Computed values

* Sr4Cl5F3 in P-43m: PET-MAD-S 1.6 (machine-learned potential) formation energy from the elements -3.23 eV per atom